DFT results

Crystal & Space group & Theory & Result \\
\hline
CaMg$_{4}$ & #87 & DFT (r2SCAN) & mean Bader basin volume V$_{Bader}$ of Ca 17.1 Å3; mean Bader basin volume V$_{Bader}$ of Mg 28.1 Å3 \\
ScZr2 & P6/mmm & DFT (r2SCAN) & mean Bader basin volume V$_{Bader}$ of Sc 13.1 Å3; mean Bader basin volume V$_{Bader}$ of Zr 28.0 Å3 \\
AuZn$_{3}$ & #59 & DFT (r2SCAN) & mean Bader basin volume V$_{Bader}$ of Au 20.9 Å3; mean Bader basin volume V$_{Bader}$ of Zn 12.8 Å3 \\
Cs$_{3}$KAu$_{2}$Sb$_{2}$ & #6 & r2SCAN+rVV10 & mean Bader basin volume V$_{Bader}$ of Cs 39.8 Å3; mean Bader basin volume V$_{Bader}$ of K 25.3 Å3; mean Bader basin volume V$_{Bader}$ of Au 34.8 Å3; mean Bader basin volume V$_{Bader}$ of Sb 49.0 Å3 \\
Sr$_{8}$Rh$_{5}$ & #221 & DFT (r2SCAN) & mean Bader basin volume V$_{Bader}$ of Sr 22.1 Å3; mean Bader basin volume V$_{Bader}$ of Rh 40.9 Å3 \\
Fe$_{4}$ZnGaC$_{2}$ & #187 & DFT (r2SCAN) & mean Bader basin volume V$_{Bader}$ of Fe 9.8 Å3; mean Bader basin volume V$_{Bader}$ of Zn 14.1 Å3; mean Bader basin volume V$_{Bader}$ of Ga 14.2 Å3; mean Bader basin volume V$_{Bader}$ of C 8.3 Å3 \\
Ba$_{12}$MgZn$_{5}$ & #71 & DFT (r2SCAN) & mean Bader basin volume V$_{Bader}$ of Ba 42.0 Å3; mean Bader basin volume V$_{Bader}$ of Mg 71.1 Å3; mean Bader basin volume V$_{Bader}$ of Zn 44.8 Å3 \\
Ba6PtIn2O & Fm-3m & DFT (r2SCAN) & mean Bader basin volume V$_{Bader}$ of Ba 32.6 Å3; mean Bader basin volume V$_{Bader}$ of Pt 36.4 Å3; mean Bader basin volume V$_{Bader}$ of In 68.4 Å3; mean Bader basin volume V$_{Bader}$ of O 16.5 Å3 \\